Calculated properties

At the r2SCAN level, Mg2ScSbO6 (R3) shows a mean refractive index change per unit pressure of -0.67 10⁻³ per GPa, a maximum stress-optic constant C of 4.68 per TPa, a maximum acousto-optic figure of merit M2 for longitudinal waves of 0.63 10⁻¹⁵ s³/kg and a maximum n⁷p²/(ρv) for Brillouin scattering of 10.4 10⁻⁹ m² s/kg.
At the r2SCAN+rVV10 level, BeHI (No. 33) shows a mean refractive index change per unit pressure of 44.67 10⁻³ per GPa, a maximum stress-optic constant C of 14.43 per TPa, a maximum acousto-optic figure of merit M2 for longitudinal waves of 59.62 10⁻¹⁵ s³/kg and a maximum n⁷p²/(ρv) for Brillouin scattering of 871 10⁻⁹ m² s/kg.
At the r2SCAN level, NaKO (No. 129) shows a mean refractive index change per unit pressure of -2.95 10⁻³ per GPa, a maximum stress-optic constant C of 5.79 per TPa, a maximum acousto-optic figure of merit M2 for longitudinal waves of 1.09 10⁻¹⁵ s³/kg and a maximum n⁷p²/(ρv) for Brillouin scattering of 17.2 10⁻⁹ m² s/kg.
According to r2SCAN+rVV10, orthorhombic barium iodide (No. 62) has a mean refractive index change per unit pressure of 32.77 10⁻³ per GPa, a maximum stress-optic constant C of 20.86 per TPa, a maximum acousto-optic figure of merit M2 for longitudinal waves of 43.6 10⁻¹⁵ s³/kg and a maximum n⁷p²/(ρv) for Brillouin scattering of 506.3 10⁻⁹ m² s/kg.